Computed values

amorphous InGaZnO4, O atom (neighbours Ga at 1.85 Å (which has 4 O), In at 2.12 Å (5 O), In at 2.15 Å (5 O); 3.6 Å from the defect) at an O vacancy (charge 0; the missing O was bonded to 3 In and 1 Ga; nearest metals Ga at 1.4 Å, In at 1.9 Å, In at 2.2 Å, In at 2.6 Å and Ga at 3.4 Å)
functional: r2SCAN
remark: not checked against measurements; a learned potential made the glass; with the core hole its sign may differ
O 1s binding energy shift without final-state effects, relative to the O average in the defect-free film: -0.07 eV
defect-induced initial-state shift in the O 1s binding energy of the same atom: -0.53 eV